| compound | symmetry | method | result |
|---|---|---|---|
| NbNiB | Cmcm, #63 | r²SCAN | mean Bader atomic volume of niobium 11.9 Å3; mean Bader atomic volume of nickel 12.5 Å3; mean Bader atomic volume of boron 8.8 Å3 |
| Ir4ZnAl3 | Pmmm, #47 | r²SCAN | mean Bader atomic volume of iridium 21.4 Å3; mean Bader atomic volume of zinc 9.4 Å3; mean Bader atomic volume of aluminum 4.2 Å3 |
| PtAu2Zn3 | C2/c, #15 | r²SCAN | mean Bader atomic volume of platinum 19.2 Å3; mean Bader atomic volume of gold 19.2 Å3; mean Bader atomic volume of zinc 11.3 Å3 |
| YFe6Zn6 | Immm | r²SCAN | mean Bader atomic volume of yttrium 14.9 Å3; mean Bader atomic volume of iron 13.6 Å3; mean Bader atomic volume of zinc 14.8 Å3 |